Simulation summary

HSE06@PBE gives the (11-20) face of Li2TaNbO6 [R-3] (5.2 Å film) a calculated band gap of 5.34 eV.

DFT (PBEsol) predicts that a B substitutional on Si (site 2 of 2) in GeSi2N4 [Cc] (12.5% B) has a lattice constant a of 6.477 Å, a lattice constant b of 9.295 Å, a lattice constant c of 5.651 Å, a mean distance from the doped site to its 4 nearest neighbours of 1.596 Å and a change in volume per atom of -2.629 %.

DFT (PBEsol) predicts that neutral interstitial O in Pt2Al3 [P-3m1] (30-atom cell) has a largest shift of a host atom of 0.289 Å.

PBEsol+D3(BJ) predicts that a sheet of BiSbS3 [P21/m] (1 layer) (remark: doubtful: it includes the strain energy of another functional's geometry) has a formation energy of -0.35 eV/atom.

DFT (PBE) predicts that YPbPSe [P4/mmm] has a density of states within about 0.2 eV of the Fermi level of 0.041 states/eV per atom.

PBEsol+D3 predicts that neutral interstitial Li in InAs [P3m1] (36-atom cell, from the pure elements) (remark: doubtful: it includes the strain energy of another functional's geometry) has a formation energy of -0.52 eV.

PET-MAD-S 1.6 (machine-learned potential) gives the (110) face of tetragonal SnP (8.1 Å film) a surface energy of 0.53 J/m2.

PET-OMat-S+D3(BJ) (machine-learned potential) predicts that the (100) face of ZnO [P4_2/mnm] (11.1 Å film) has a surface energy of 0.83 J/m2.

PET-OMAD-S+D3(BJ) (machine-learned potential) gives the (110) face of zinc-blende ZnS [F-43m] (9.6 Å film) a surface energy of 0.80 J/m2.

DFT (r2SCAN) predicts that the (001) face of CoWP [Pnma] (10.0 Å film) (remark: doubtful: it includes the strain energy of another functional's geometry) has a surface energy of 2.53 J/m2.

r2SCAN+rVV10 predicts that Co3PdSi4 [R3] has a density of states within about 0.4 eV of the Fermi level of 0.338 states/eV per atom.

DFT (PBEsol) predicts that a neutral Ga vacancy (next to 3 As and 1 P) in Ga3AlP3As [P3m1] (32-atom cell, from the pure elements) (remark: doubtful) has a formation energy of 3.15 eV.

DFT (PBE) gives an I substitutional on S in a sheet of WSSe (1 in 12) a lattice constant a of 3.265 Å, a height between the outermost atoms of 3.803 Å, a mean distance from the doped site to its 3 nearest neighbours of 2.836 Å and a change in area per atom of 0.741 %.

hybrid DFT (HSE06) gives Mg3AsSb [Pmm2] a calculated band gap of 1.03 eV.

r2SCAN+D3(BJ) predicts that a two-dimensional structure of W2Se3S [Cm] (2 layers) (remark: doubtful) has an electron affinity of 4.19 eV.

DFT-LDA gives In substituting for Cd (site 1 of 3) in CdZnSSe [P3m1] (1 in 9) a substitution energy of 1.05 eV.